reaction TaCp(CO)2* → TaCp(CO)* + CO* on Al-terminated Al3Ta(110) by harmonic transition-state theory on r2SCAN+rVV10//rev-vdW-DF2 (remark: the same calculation in rev-vdW-DF2 missed its lab check on barriers) → log10 of the forward rate constant in s⁻¹ (200 °C) 6.9, log10 of the forward rate constant in s⁻¹ (300 °C) 8.0, log10 of the forward rate constant in s⁻¹ (400 °C) 8.7, log10 of the backward rate constant in s⁻¹ (300 °C, per site at unit coverages) 9.4